First-principles data

layer of atomic N on stepped Mo(321), 5.4 N atoms/nm²
functional: BEEF-vdW on rescaled rev-vdW-DF2 geometries
remark: the same calculation in rev-vdW-DF2 missed its lab check on pure metals
E_ads per N atom vs. gas-phase NH3 − (3/2) H2, negative when exothermic: -0.81 eV